Calculated properties

HSE06 on r2SCAN geometries run on amorphous InGaZnO4 quenched at 270 K/ps, O atom (bonded to 1 In, 1 Ga and 1 Zn; 3.38 Å from the defect) at an O vacancy (charge 0; the missing O was bonded to 2 In, 1 Ga and 1 Zn; nearest metals Ga at 1.5 Å, Zn at 2.2 Å, In at 2.3 Å, In at 2.8 Å and Ga at 3.3 Å) (remark: such values missed their lab check; a learned potential made the glass) finished: ¹⁷O C_Q = 5.46 MHz